- Li<sub>2</sub>Nb<sub>4</sub>O<sub>11</sub> in C2/m, 12 GPa: PW91 computed smallest direct gap 2.499 eV